DFT results

With r2SCAN+rVV10, we obtain for a-HfO₂-SiO₂-Al₂O₃ (molar ratio 66.3:23.2:10.5) (remark: a learned potential made the glass) an average Z*(Al) of 2.94 e, an average Z*(Hf) of 4.78 e, an average Z*(O) of -2.19 e and an average Z*(Si) of 3.45 e.
Calculations on a-Si₀.₆Al₀.₄O₁.₀₆N₀.₅ with r2SCAN+rVV10 (remark: a learned potential made the glass; this method failed its lab check; its conductivities tend to be low) yield an Allen-Feldman thermal conductivity at 600 K of 1.46 W/mK.
Calculations on amorphous Sn73W16In11 oxide with r2SCAN with HSE06's shift (remark: a learned potential made the glass) yield a calculated Tauc optical gap of 3.169 eV and a refractive index at 633 nm of 2.078.
Calculations on amorphous Si35H29C24N12 at 2.510 g/cm³ with r2SCAN+rVV10 (remark: a learned potential made the glass) yield a modulus of elasticity of 194.834 GPa, an avg. bond length of 1.853 Å, an energy of formation ΔEf of -0.228 eV atom⁻¹ and a scalar pressure of 0.735 GPa.